Computed values

G0W0 with spin-orbit coupling gives thortveitite-type In2Ge2O7 in C2/m a theoretical Eg of 4.57 eV. Experiment gives it a band gap of 4.43 eV.
r2SCAN+rVV10 gives Pb3CaTe4 in Pm-3m a bulk modulus B0 of 44 GPa.
DFT-r2SCAN gives TaZr3Sc3N8 in C2/m a net magnetization of 0.00 Bohr magnetons per atom.
DFT-r2SCAN gives the (111) surface of Sr3IrO6 in P21/c an ionization energy of 4.39 eV.
rev-vdW-DF2 gives AlS2 in P-3m1 a net magnetization of 0.00 Bohr magnetons per atom.
DFT-HSE06 predicts that LiCuAs2 in Pna21 has a theoretical Eg of 0.83 eV.
DFT-r2SCAN gives BaSi2 in P63/mmc a net magnetization of 0.00 Bohr magnetons per atom.
r2SCAN+rVV10 gives InMg5As in P4/mmm a middle principal plasma frequency normalised by the highest of 0.86, a solar absorptivity of a planar surface of 33 %, a daylight transmittance at a film thickness of 10 nm of 19 %, a quasi-static Q_LSPR (−ε1/ε2) at 532 nm of 0.47, an optical reflectance for 532 nm light of 64 % and a reflectance difference between polarizations at 532 nm of 4 points.